Within r2SCAN molecular dynamics, the recoil ejection of TiH from the surface of initially bare TiN(100), then modified (added H: 2.8 per nm²) (kick along the outward normal to the group TiH as a whole, which has 5 Ti-N bonds to the surface and whose Ti lies 1.74 Å below the highest atom, 0.71 nm² cell at 0 K, one trajectory after a recoil of 8.873 eV) is found to have a maximum retarding force on the recoiling TiH fragment of 4.71 eV/Å, a Δz of TiH at F_max of 1.27 Å, a polar emission angle of TiH on clearing the surface of 9 degrees, a surface-parallel component of the TiH translational energy at escape of 0.01 eV, an internal kinetic energy of TiH at the moment of escape of 0.01 eV and a kinetic energy in the slab upon escape of the TiH species of 0.70 eV.